Calculated properties

When Au₂InBi (space group P6̄m2) is calculated with optB88-vdW, the density of states within about 0.4 eV of the Fermi level is 0.383 states/eV per atom. When P substituting for N (next to 4 In and 2 Sc) in YSc4In3N8 (space group P2/m) (1 in 16) is calculated with r2SCAN, the lattice constant a is 7.992 Å, the lattice constant b is 3.306 Å, the lattice constant c is 8.149 Å, the mean distance from the doped site to its 6 nearest neighbours is 2.497 Å and the change in volume per atom is 4.138 %. We ran HSE06+D3 on a sheet of GaSeF (space group Pnnm) (2 layers) and found that its calculated band gap is 4.03 eV. When Hf₈Co₄Cu₃Rh (space group I4/mmm) is calculated with PBEsol (remark: doubtful: the cells may be in different spin or electronic states, so their differences needn't come from the stated change), the density of states within about 0.4 eV of the Fermi level is 0.894 states/eV per atom.